First-principles data

Q: What does G0W0 from r2SCAN give for TiSn2O6 (P42/mnm) (gap: G0W0, wavelength: 589, thickness: 500)?
A: The calculated Eg (G0W0, target gap for shifting the spectrum) is 3.94 eV.